DFT results

We ran r²SCAN+rVV10 on the reaction O-SiMe3* + HfCl4 → O-HfCl3* + SiMe3Cl (inhibitor's displacement; following O-H* + SiMe3(NMe2) → O-SiMe3* + HNMe2; the grafted Si is bonded to one O of the surface) on α-cristobalite SiO2(101) surface with a single-silanol density of 4.9 nm⁻² (A = 1.63 nm² per surface cell) and found that its Hf-O distance at the transition state (a bond that the reaction forms) is 2.17 Å, its Si-Cl distance at the transition state (a bond that the reaction forms) is 2.73 Å, its Si-O distance at the transition state (a bond that the reaction breaks) is 2.48 Å, its Hf-Cl distance at the transition state (a bond that the reaction breaks) is 2.43 Å and its lower bound on the transition state's imaginary frequency is 158 cm-1.